First-principles data

compound; space group; system; method; remark; energy of formation [eV]
La₂H₂Cl₃I; P3m1, no. 156; neutral interstitial La (Laᵢ), 32-atom host supercell, chemical potentials taken from the elemental phases; SevenNet-l3i5+D3(BJ) (machine-learned potential); doubtful: the cells may differ in a second way, such as a distortion that only some of them made, so their differences needn't come from the stated change; -1.42
Al₂AsSb; Pmc2₁, no. 26; neutral Al vacancy (VAl) (site 2 of 2), 64-atom host supercell, chemical potentials taken from the elemental phases; DFT-HSE06; doubtful: it includes the strain energy of another functional's geometry; 3.68
SrNi₂Ge; P6₃/mmc, no. 194; neutral Sr vacancy (VSr), 32-atom host supercell, chemical potentials taken from the elemental phases; vdW-DF-cx; doubtful: it includes the strain energy of another functional's geometry; 3.11
Mg₂YSi₂; P4/mmm, no. 123; neutral Y vacancy (VY), 30-atom host supercell, chemical potentials taken from the elemental phases; DFT (LDA); doubtful: it includes the strain energy of another functional's geometry; 3.63
Sr₂Pd₄Ge₃Si; P-4m2, no. 115; neutral Ge on the Pd site (GePd) (site 2 of 3), 30-atom host supercell, chemical potentials taken from the elemental phases; DFT-r2SCAN; -; 0.73
TiIr₂Ga; I4/mmm, no. 139; neutral interstitial B atom (Bᵢ), 32-atom host supercell, chemical potentials taken from the elemental phases; DFT-r2SCAN; -; 1.86
CsNa₂H₂F; Immm, no. 71; neutral H vacancy (VH), 30-atom host supercell, chemical potentials taken from the elemental phases; BEEF-vdW; doubtful: it includes the strain energy of another functional's geometry; 1.17
SnGe₇C₂; I-4m2, no. 119; neutral Ge vacancy (VGe) (site 2 of 4), 50-atom host supercell, chemical potentials taken from the elemental phases; DFT (LDA); doubtful: it includes the strain energy of another functional's geometry; 0.88
In₆P₂As₃Sb; C2, no. 5; neutral As vacancy (VAs) (site 2 of 3), 36-atom host supercell, chemical potentials taken from the elemental phases; DFT-PBEsol; -; 2.31
K2BaMnV2O8; P-3m1; neutral O vacancy (2-fold site), 28-atom cell, from the pure elements; r2SCAN+rVV10; -; 5.58
Mg₃Y₃Cu₂Ga; P31m, no. 157; neutral Cu vacancy (VCu), 27-atom host supercell, chemical potentials taken from the elemental phases; SOGGA; doubtful: it includes the strain energy of another functional's geometry; 1.09
La₂BiTe; I4₁/amd, no. 141; neutral interstitial La (Laᵢ), 32-atom host supercell, chemical potentials taken from the elemental phases; r2SCAN+SOC; doubtful: it includes the strain energy of another functional's geometry; 3.96
Cu₄In₃AlO₈; C2/m, no. 12; neutral interstitial O (Oᵢ), 32-atom host supercell, chemical potentials taken from the elemental phases; r2SCAN+D4; doubtful: it includes the strain energy of another functional's geometry; -0.89
Pt₇PdGe₂Si₆; Pm, no. 6; neutral Pt vacancy (VPt) (site 4 of 7), 32-atom host supercell, chemical potentials taken from the elemental phases; DFT-r2SCAN; -; 2.10
Nb3Mo5; Im-3m; neutral Nb vacancy, 32-atom cell, Nb-rich; DFT-HSE06; doubtful: it includes the strain energy of another functional's geometry; 5.37
CdZn2O3; Cc; neutral O vacancy (site 2 of 3), 36-atom cell, from the pure elements; DFT-PBEsol; -; 3.28
KH3Cu2P2O8F2; C2/m; neutral H vacancy (2-fold site), 36-atom cell, from the pure elements; DFT-HSE06; doubtful: it includes the strain energy of another functional's geometry; 3.74
Ti2VGe6; C222; neutral Ge vacancy (next to 5 Ge, 4 Ti and 1 V), 36-atom cell, from the pure elements; MACE-MPA-0 (machine-learned potential); -; 1.24
MnBi₂Se₄; I4₁/amd, no. 141; neutral Se on the Bi site (SeBi), 28-atom host supercell, chemical potentials taken from the elemental phases; PET-OMat-S (machine-learned potential); -; 2.14
BaInVF6; P3m1; neutral Cu interstitial, 27-atom cell, from the pure elements; DFT-r2SCAN; -; 2.21
CdZn5S5Se; Cm; neutral Zn vacancy (site 2 of 5), 36-atom cell, from the pure elements; DFT-HSE06; doubtful: it includes the strain energy of another functional's geometry; 5.18
Ti3Mo2Pt; P4/mmm; neutral H interstitial, 24-atom cell, from the pure elements; DFT-HSE06; doubtful: it includes the strain energy of another functional's geometry; -0.57
ZrGaAl; Pnma, no. 62; neutral Zr on the Ga site (ZrGa), 24-atom host supercell, chemical potentials taken from the elemental phases; SevenNet-l3i5 (machine-learned potential); -; 2.21
ZrTaIr₆; P4/mmm, no. 123; neutral Zr on the Ir site (ZrIr) (site 1 of 2), 32-atom host supercell, chemical potentials taken from the elemental phases; DFT-PBEsol; -; 1.09